At the r2SCAN level, SrLa2Te2F4 (I4/mmm) shows a volume of 21.3 Å³/atom. Measurements on HgCu2GeS4 (high-temperature orthorhombic, Pmn21) find a band gap of 1.6 eV. At the HSE06 level, stannite-type HgCu2GeS4 shows a calculated smallest direct gap of 1.126 eV.